DFT results

MoBr2 adsorbed on Mo(110) by RPBE//rev-vdW-DF2 (remark: the same calculation in rev-vdW-DF2 missed its lab check) => E$_f$ [reference phases: Mo(s), HBr(g), H$_2$(g)] -2.48 eV